C3 Ge2 Si5 (space group #8)
functional: PBE+D3
computed band gap: 0.00 eV